[vdW-DF3-opt1] YRu6As4 (P-6m2), Pb_As (9-fold site), substituted fraction x = 1/12: substitution energy = 3.37 eV
[hybrid DFT (HSE06)] Hf2TiCrN4 (I-4m2), W substituting for Cr, 1 in 4 (remark: doubtful: it includes the strain energy of another functional's geometry): substitution energy = 1.52 eV
[BEEF-vdW] β-indium monoselenide, Mo_Se, substituted fraction x = 1/16: substitution energy = 5.35 eV
[DFT-PBEsol] ordered Mg0.125Zn0.875O (R3m), Ni_Zn (site 4 of 7), substituted fraction x = 1/21: substitution energy = 2.44 eV
[DFT-PBEsol] RuPdP (F-43m), Pt substituting for Pd, 1 in 8: substitution energy = 0.03 eV
[PET-MAD-S 1.6 (machine-learned potential)] ordered Mg2.5Zn0.5Ga (P63/mmc), Ca_Mg (4-fold site), substituted fraction x = 1/30: substitution energy = -0.34 eV
[PET-OMat-S (machine-learned potential)] CrHfAs2 (P-3m1), substitutional vanadium impurity at the hafnium site, substituted fraction x = 1/8: substitution energy = 1.46 eV
[DFT (r2SCAN)] Yb7Au3 (P63mc), Y substituting for Yb (site 1 of 3), 1 in 28 (remark: doubtful: two programs disagree under PBEsol): substitution energy = 0.14 eV
[PET-OMat-S (machine-learned potential)] cubic indium arsenide (F-43m), Hg_In, substituted fraction x = 1/16: substitution energy = 1.05 eV
[DFT (r2SCAN)] ruthenium monoboride (P-6m2), Ir_Ru, substituted fraction x = 1/18: substitution energy = 0.03 eV
[SevenNet-l3i5 (machine-learned potential)] Co4Si5 (P21/m), Ir substituting for Co (site 2 of 4), 1 in 16: substitution energy = -0.23 eV
[MACE-MPA-0 (machine-learned potential)] L12 TaCo3, Cu_Ta, substituted fraction x = 1/8: substitution energy = 2.38 eV
[DFT (r2SCAN)] CaZn4Ge3 (P4/mmm), Ga substituting for Ge (5-fold site), 1 in 12: substitution energy = -0.30 eV
[DFT (LDA)] beta-molybdenum digermanide, Sn_Ge, substituted fraction x = 1/18 (remark: doubtful: it includes the strain energy of another functional's geometry): substitution energy = 0.83 eV
[r2SCAN+D3(BJ)] Ba2LaCu5S6 (C2/m), Sb_S (3-fold site), substituted fraction x = 1/12: substitution energy = 2.48 eV
[BEEF-vdW] BaZn5 (Cmcm), La_Ba, substituted fraction x = 1/4: substitution energy = -0.18 eV
[DFT (r2SCAN)] ordered GaSe0.5S0.5, Sb_Se in a sheet, substituted fraction x = 1/8: substitution energy = 2.43 eV
[DFT (r2SCAN)] copper(I) tetracyanoborate (P-43m), Co_Cu, substituted fraction x = 1/4: substitution energy = 0.66 eV
[PET-OMAD-S (machine-learned potential)] La6GeTe3S2 (C2/m), I substituting for Te (site 2 of 2), 1 in 9: substitution energy = 0.39 eV
[DFT (LDA)] MgSc3N (P1), As substituting for N (site 2 of 2), 1 in 6 (remark: doubtful: it includes the strain energy of another functional's geometry): substitution energy = 3.46 eV
[OFR2] Ni3Si (Pm-3m), Rh substituting for Ni, 1 in 24 (remark: doubtful: it includes the strain energy of another functional's geometry): substitution energy = 0.29 eV
[SevenNet-0 (machine-learned potential)] B-tantalum pentoxide, Na_Ta, substituted fraction x = 1/8: substitution energy = 10.81 eV
[DFT (r2SCAN)] Y6Pt13Ga4 (Im-3m), Ag_Pt (6-fold site), substituted fraction x = 1/26: substitution energy = 2.58 eV
[MS0] MgAuBiTe3 (P21/m), Cd_Mg, substituted fraction x = 1/4 (remark: doubtful: it includes the strain energy of another functional's geometry): substitution energy = 0.98 eV
[MACE-MPA-0 (machine-learned potential)] Zr7P4 (P-1), As substituting for P (site 4 of 4), 1 in 16: substitution energy = 0.53 eV
[DFT (r2SCAN)] Ba2Pd4As3Bi (C222), Ag_Pd (site 2 of 3), substituted fraction x = 1/12: substitution energy = 0.54 eV
[DFT-PBEsol] CaLaPdCu (Amm2), Y_La, substituted fraction x = 1/6: substitution energy = -0.14 eV
[hybrid DFT (HSE06)] Mo12PtGe3 (Pmmm), As substituting for Ge (site 2 of 2), 1 in 6 (remark: doubtful: the cell isn't fully relaxed): substitution energy = 0.29 eV
[DFT (LDA)] AgHgSBr (Pmma), Te_S, substituted fraction x = 1/8 (remark: doubtful: it includes the strain energy of another functional's geometry): substitution energy = 0.43 eV
[PET-MAD-S 1.6 (machine-learned potential)] Sn3Si5C3Ge5 (Pm), Sb_Ge (site 1 of 5), substituted fraction x = 1/10: substitution energy = 0.92 eV
[DFT (r2SCAN)] VW2 (I4/mmm), Ti_V, substituted fraction x = 1/9: substitution energy = 0.33 eV
[PET-OMAD-S (machine-learned potential)] Au2ZnGa2 (P63/mmc), Ag_Au, substituted fraction x = 1/12: substitution energy = 0.69 eV